Calculated properties

vdW-DF2 run on RuCpEt(CO)2 adsorbed on bare Ru(0001), undissociated, 0.99 molecules/nm² (remark: at best metastable, as a reacted form is lower in r2SCAN+rVV10) finished: shortest bond from adsorbate C to surface Ru = 2.03 Å